DFT results

| formula | symmetry | case | method | surface energy [J/m2] |
|---|---|---|---|---|
| In3AsSe3 | Cm | (201) surface | r2SCAN | 0.43 |